1. oxygen vacancy near the Si4O5N2/Si(001) interface, at a depth of 1.3 Å in amorphous Si4O5N2 from interface 2, 2-fold coordinated by Si: HSE06 (remark: one site in one model; one charge is only metastable; this method missed its lab check) energy of the +2/+1 charge transition level above the valence-band maximum of silicon -0.03 eV, energy from the +2/+1 defect level up to the conduction band minimum of silicon 1.16 eV, Fermi level above the amorphous Si4O5N2 VBM at which charge states +2 and +1 have equal formation energy 2.22 eV, separation between the amorphous Si4O5N2 conduction-band edge and the +2/+1 trap level, E_C − E_t 3.78 eV, energy of the +2/0 charge transition level above the valence-band maximum of silicon -0.85 eV, energy from the +2/0 defect level up to the conduction band minimum of silicon 1.97 eV
2. missing Si atom near the interface of SiO2 with Si(001) (model 3), Si side of interface 2, 3.3 Å in, site bound to 4 Si: r2SCAN (remark: one site in one model; one charge is only metastable; a nearby site is lower; a lower state of another sort isn't counted; includes a wider rearrangement of the stack; the defect moves or rebonds away from this site; the same calculation in HSE06 missed its lab check) energy of the 0/-1 charge transition level above the valence-band maximum of silicon 0.86 eV
3. O vacancy near the interface of Hf0.5Zr0.5O2/SiO2 on the Si(001) substrate, 2.6 Å into the amorphous SiO2 from interface 3, the second interface of SiO2 with Hf0.5Zr0.5O2, at a site bonded to 1 Hf + 1 Si: HSE06 (remark: one site in one model; this method missed its lab check) energy of the +1/0 charge transition level above the valence-band maximum of silicon 0.33 eV, energy from the +1/0 defect level up to the conduction band minimum of silicon 0.80 eV, Fermi level above the amorphous Hf0.5Zr0.5O2 VBM at which charge states +1 and 0 have equal formation energy 3.62 eV, separation between the amorphous Hf0.5Zr0.5O2 conduction-band edge and the +1/0 trap level, E_C − E_t 1.69 eV, Fermi level above the amorphous SiO2 VBM at which charge states +1 and 0 have equal formation energy 4.15 eV, separation between the amorphous SiO2 conduction-band edge and the +1/0 trap level, E_C − E_t 3.32 eV
4. an O vacancy near the interface of HfSiO4 on Si(001), 5.7 Å into the amorphous HfSiO4 from interface 2, the lower (001) face of Si against HfSiO4, at a site bonded to 2 Si: TASK (remark: one site in one model; a metastable level in HSE06; not converged with the cell's size; a lower structure may be missing; the same calculation in HSE06 missed its lab check) energy of the +2/+1 charge transition level above the valence-band maximum of silicon 0.29 eV
5. interstitial H near the interface of Si3N4 on Si(001), 0.5 Å into the Si from interface 1, bonded to 1 N at charge +1, bonded to 1 Si at charge -1: HSE06 (remark: one site in one model; a metastable level; the H stays a proton, with its electrons on the stack's own atoms; its depth differs with its charge; this method missed its lab check) energy of the 0/-1 charge transition level above the valence-band maximum of silicon 0.65 eV, energy from the 0/-1 defect level up to the conduction band minimum of silicon 0.48 eV, Fermi level above the amorphous Si3N4 VBM at which charge states 0 and -1 have equal formation energy 2.16 eV, separation between the amorphous Si3N4 conduction-band edge and the 0/-1 trap level, E_C − E_t 2.28 eV
6. oxygen vacancy near the HfO2/Si(001) interface, within the amorphous HfO2 layer, 0.3 Å from its boundary with the upper (001) face of Si (interface 1), 1 Hf and 2 Si in the site's first coordination shell: r2SCAN (remark: one site in one model; one charge is only metastable; the defect moves or rebonds away from this site; a nearby site is lower; a lower structure may be missing; the same calculation in HSE06 missed its lab check) energy of the +2/0 charge transition level above the valence-band maximum of silicon -0.31 eV